Simulation summary

Compound, System, Functional, Shortest bond from adsorbate N to surface Ni [Å]
HNMe2 adsorbed on bare Ni(100), "non-dissociative adsorption, θ = 1.04 nm⁻²", vdW-DF2, 2.12